TaPt7 (space group I4/mmm) | HSE06 | computed electronic band gap: 0.00 eV
WPt4Cu3 (space group I4/mmm) | PET-OMat-S (machine-learned potential) | frequency of the lowest Γ-point optical mode (negative values denote imaginary frequencies): 75.14 1/cm
LiP3O8 (space group C2/m) | DD-r2SCANH | photon energy at which the absorption coefficient reaches 10 μm⁻¹: 10.67 eV | R(589 nm): 4.085 % | refractive index at 589 nm: 1.507 | absorption index k at 589 nm: 0.000 | refractive index at 193 nm: 1.570 | absorption index k at 193 nm: 0.000
BaAgPb6 (space group P4/mmm) | PET-MAD-S 1.6 (machine-learned potential) | frequency of the lowest Γ-point optical mode (negative values denote imaginary frequencies): 22.01 1/cm
LaCoH5 (space group Immm) | LDA | near-Fermi-level density of states (DOS, window half-width ≈ 0.2 eV): 0.103 states/eV per atom
La3Au2Sn4 (space group C2/m) | PBEsol | formation energy: -0.80 eV per atom
Hf2SnGeO8 (space group I-4m2) | HSE06+BSE | BSE refractive index at 589 nm: 2.131
Sr2S3 (space group P-1) | optB88-vdW | atomic volume: 26.5 Å³ per atom
ZrNbSi2Sb2 (space group P4mm) | PBEsol | atomic volume: 18.8 Å³ per atom
SrPd3Au2 (space group P6/mmm) | PET-OMat-S (machine-learned potential) | isotropic shear modulus μ (Hill approximation): 41.64 GPa | Young's modulus E in the Hill approximation: 109.6 GPa | C11: 140.4 GPa | C12: 64.44 GPa | C13: 75.13 GPa | C33: 201.4 GPa
B5AlN4P2 (space group R3), -0.5% biaxial strain in the (0001) plane | HSE06 | unit-cell parameter a: 4.909 Å | lattice constant c: 15.15 Å | ρ: 3.136 g/cm³ | mean NN distance: 1.614 Å | shortest B nearest-neighbour distance: 1.466 Å | largest B–ligand distance in the first coordination shell: 1.699 Å
Lu4Si3GeO14 (space group R-3m) | r2SCAN (remark: doubtful: two programs disagree under PBEsol) | median optical transition energy E_med: 11.31 eV
cubic TiS2 (space group Fd-3m), -0.8% uniaxial strain along [001] | PET-MAD-S 1.6 (machine-learned potential) | strain energy: 0.271 meV atom⁻¹ | uniaxial stress (+ tensile, − compressive): -0.543 GPa
LaVSe4 (space group I41/a) | optPBE-vdW | formation energy: -1.09 eV per atom
Ba2CoAuN (space group P4/mmm) | MS0 | atomic volume: 23.3 Å³ per atom
carbon dioxide (space group R-3c) | r2SCAN+D3(BJ) | formation energy: -1.40 eV per atom